Calculated properties

tetragonal InGaN2 (#115), +3% [110] uniaxial strain by DFT (PBEsol) -> E(ε) − E(0) 4.547 meV per atom, σ_uniaxial (tensile > 0) 3.784 GPa
rhombohedral CuRh2N2Cl2 (#160) by DFT (PBEsol) -> volume per atom 13.7 Å³/atom
orthorhombic Pb7SnS4Se4 (#65), under biaxial strain of -1.5% in the (100) plane, other dimensions fixed by DFT (PBEsol) -> theoretical bandgap energy 0.00 eV
AuCu3Sn4 (P-3m1) by DFT (PBE) -> mean density of states in a window of roughly ±0.2 eV centred on E_F 0.350 states/eV per atom
Ca2PbSnO6 (P4/mmm) by DFT (PBEsol) -> density 6.008 g/cm3, average nearest-neighbour interatomic distance 2.203 angstrom, lattice parameter a 5.811 angstrom, c lattice constant 4.109 angstrom, average distance from the Ca site to its 12 nearest neighbors 2.906 angstrom
trigonal Ca2AsCl (#156) by r2SCAN meta-GGA (remark: doubtful) -> directionally averaged hole effective mass (harmonic mean) 1.041 m_0
orthorhombic WTiO4 (#65), under +1.2% shear between [100] and [001] by PET-OMat-S (machine-learned potential) (remark: doubtful: it relaxed to a cell whose proportions differ from the given one's by over 8%) -> E(ε) − E(0) 0.343 meV per atom, shearing stress (τ) 0.827 GPa
monoclinic PbTeO3 (#11), +2% [010] uniaxial strain by r²SCAN+rVV10 -> CBM effective mass 1.89 m_0
orthorhombic HfNb2Si3 (#65) by PET-OMAD-S (machine-learned potential) (remark: without LO-TO splitting) -> highest Γ-point phonon frequency 386 1/cm
SnPtS4, two-dimensional (2D) nanosheet, uniaxial ε = +2% along the shortest lattice translation by r2SCAN meta-GGA -> ionization potential 6.50 eV
MgSn2O5 (Cmcm) by DFT (PBEsol) (remark: doubtful) -> directionally averaged hole effective mass (harmonic mean) 1.701 m_0
hexagonal BAs (#194) by rVV10 -> density 3.773 g/cm3, average nearest-neighbour interatomic distance 1.961 angstrom, lattice parameter a 3.397 angstrom, c lattice constant 7.553 angstrom, average distance from the As site to its 3 nearest neighbors 1.961 angstrom [measured: BAs (F-43m): density 5.22 g/cm³]
VO2(B) (#12), under biaxial strain of +1.6% in the (001) plane, other dimensions fixed by DFT (PBE) -> magnetic moment 0.33 μ_B/atom
tetragonal FePd2PtNi4 (#99), +0.75% [001] uniaxial strain by DFT (PBE) -> theoretical bandgap energy 0.00 eV
hexagonal Au2In (#194), under 15 GPa pressure by DFT (PBE) -> volume per atom 17.6 Å³/atom
tetragonal TiTaO4 (#113) by AM05 -> magnetic moment 0.14 μ_B/atom